hydroxylated monoclinic HfO2(-111), with 2.3 terminal OH and 2.3 bridging OH per nm², then modified (OH replaced by F: 3.1 per nm²), recoil ejection of HfF from the surface, kick along the outward normal to the group HfF as a whole, which has 5 Hf-O and 1 Hf-F bonds to the surface and whose Hf lies 1.85 Å below the highest atom, 1.31 nm² cell at 0 K, one trajectory after a recoil of 22.6 eV, the departing fragment being the kicked atoms with any ligands that hung on them, less any that have broken away | r2SCAN molecular dynamics (remark: may be off, as the trajectory didn't conserve energy well) | kinetic energy associated with the fragment's normal velocity at 11.8 fs: 21.04 eV | kinetic energy associated with the fragment's normal velocity at 22.3 fs: 18.44 eV | kinetic energy associated with the fragment's normal velocity at 35.8 fs: 14.86 eV | kinetic energy associated with the fragment's normal velocity at 49.3 fs: 11.21 eV | kinetic energy associated with the fragment's normal velocity at 65.8 fs: 7.33 eV | kinetic energy associated with the fragment's normal velocity at 86.8 fs: 4.77 eV